DFT results

Q: What does r²SCAN+D3(BJ)-ATM give for Ra2AsI (R-3m)?
A: The E_f is -1.7 eV/atom.